First-principles data

Calculations on a vacancy of Ge next to interstitial H in diamond-cubic Ge [Fd-3m] (in its lowest form at each charge) with r2SCAN (remark: the spin is unsure) yield a relaxation volume in charge state -1 with the Fermi level at the valence band maximum of -9.3 Å3, a relaxation volume at charge -1, Fermi level at the bottom of the conduction band of -16.8 Å3, a strain derivative of the defect formation energy, dE_f/dε, for biaxial tension in the (001) plane, q = -1, EF at the VBM of 54 meV/%, a strain derivative of the defect formation energy for uniaxial stress along [110] (tensile strain positive), charge state -1, EF at the VBM, minimum over defect orientations of 0 meV/% and a max ∂E_form/∂ε for [110] uniaxial stress, tension positive, maximum taken over orientations, charge state q = -1, εF = VBM of 53 meV/%.

With DD-r²SCAN, we obtain for a Ge–N defect pair (GeZr–NO) in monoclinic zirconium oxide [P21/c, No. 14] (in its lowest form at each charge) (remark: not checked against measurements) a relaxation volume in charge state +1 with the Fermi level at the valence band maximum of -0.7 Å3, a relaxation volume at charge +1, Fermi level at the bottom of the conduction band of -0.4 Å3, a strain derivative of the defect formation energy, dE_f/dε, for biaxial tension in the (001) plane, q = +1, EF at the VBM of 98 meV/% and a strain coefficient of the formation energy for uniaxial stress along [100], tension positive, charge state q = +1, EF = VBM of 27 meV/%.

Calculations on an interstitial B atom (B_i) in divanadium nitride [P-31m, No. 162] (another low site, B next to 6 V and 2 N, 1.96 Å from the nearest ideal V site) with r2SCAN (remark: rough, from a coarse k-mesh) yield an Ω_rel of 6.1 Å3.

With r2SCAN, we obtain for a N–vacancy defect pair (N_i–V_Si) in zirconium disilicide [Cmcm, No. 63] (vacancy on the 4c Si site whose nearest neighbor is Si at 2.39 Å, in a hole beside the vacant site) a defect relaxation volume (216-site supercell) of 4.3 Å3, a nearest defect atom–Si distance of 1.76 Å, a d(N–vac) of 2.01 Å and a Bader charge of the N defect atom of -1.95 e.

Calculations on a Ga–Sc defect pair (GaMg–ScMg) in magnesia (in its lowest form at each charge) with DD-r²SCAN (remark: not checked against measurements) yield a relaxation volume ΔV_rel of the 0 charge state of 14.5 Å3, a (dE_f/dε_∥)_min over orientations, (001) biaxial strain, tension positive, q = 0 of -233 meV/%, a (dE_f/dε_∥)_max over orientations, (001) biaxial strain, tension positive, q = 0 of -228 meV/%, a strain derivative of the defect formation energy for uniaxial stress along [110] (tensile strain positive), charge state 0, minimum over defect orientations of -169 meV/% and a dE_f/dε for uniaxial stress ∥ [110] (ε > 0 in tension, q = 0, max. over orientations) of -49 meV/%.

With r2SCAN, we obtain for O bound to the Ta vacancy in titanium tantalum nitride TiTaN2 [I41/amd, No. 141] (O next to 1 Ti and 2 Ta and 3 N, one Ti atom moved from its own site to a site of Ta) (remark: the real crystal is probably full of vacancies, unlike this ideal one; rough, from a coarse k-mesh) an Ω_rel of 2.8 Å3.

Calculations on interstitial Cu in anatase TiO2 [I41/amd] (in the lowest form on its migration path) with PBEsol (remark: not checked against measurements) yield a relaxation volume in charge state +1 with the Fermi level at the valence band maximum of 6.9 Å3 and a relaxation volume at charge +1, Fermi level at the bottom of the conduction band of 5.7 Å3.

With r2SCAN, we obtain for interstitial He in WSi2 [I4/mmm] (most stable site, He next to 4 Si) (remark: rough, from a coarse k-mesh) an Ω_rel of 7.3 Å3.